DFT results

orthorhombic calcium stannate | an independent-particle absorption spectrum (r2SCAN, shifted to HSE06's gap) | calculated offset of the absorption edge above Eg 0.23 eV | birefringence (λ = 589 nm) 0.011 | real part of the complex refractive index at 589 nm 1.95
β-tantalum oxynitride (P2_1/c) | an independent-particle absorption spectrum (r2SCAN+rVV10, shifted to HSE06's gap) | calculated offset of the absorption edge above Eg 0.32 eV | birefringence (λ = 589 nm) 0.247 | real part of the complex refractive index at 589 nm 2.81
TaAuMg2O6 (P2_1/m), gap: HSE06, wavelength: 589, thickness: 500 | an independent-particle absorption spectrum (r2SCAN, shifted to HSE06's gap) | calculated offset of the absorption edge above Eg 0.43 eV | real part of the complex refractive index at 589 nm 2.31 | birefringence (λ = 589 nm) 0.285
BiMnBaF (P4/nmm), gap: HSE06, wavelength: 193, thickness: 500 | an independent-particle absorption spectrum (r2SCAN, shifted to HSE06's gap) | calculated offset of the absorption edge above Eg 0.03 eV | real part of the complex refractive index at 193 nm 1.10 | birefringence (λ = 193 nm) 0.235
TaCu3Te2Se2 (Cmm2) | an independent-particle absorption spectrum (r2SCAN+rVV10, shifted to HSE06's gap) | calculated offset of the absorption edge above Eg 0.70 eV | birefringence (λ = 589 nm) 0.186 | real part of the complex refractive index at 589 nm 3.26
MgCu2SiSe3S (Cm) | an independent-particle absorption spectrum (r2SCAN, shifted to HSE06's gap) | calculated offset of the absorption edge above Eg 0.08 eV | birefringence (λ = 589 nm) 0.130 | real part of the complex refractive index at 589 nm 2.74
pseudocubic Si3P4 (P-43m), gap: own, wavelength: 589, thickness: 500 | r²SCAN | calculated offset of the absorption edge above Eg 0.22 eV | calculated Kane energy parameter of the lowest vertical band-to-band transition 0.06 eV | real part of the complex refractive index at 589 nm 3.63 | birefringence (λ = 589 nm) 0.000
NbNaRb2S4 (Fddd) | an independent-particle absorption spectrum (r2SCAN+rVV10, shifted to HSE06's gap) | calculated offset of the absorption edge above Eg 0.20 eV | birefringence (λ = 589 nm) 0.034 | real part of the complex refractive index at 589 nm 2.10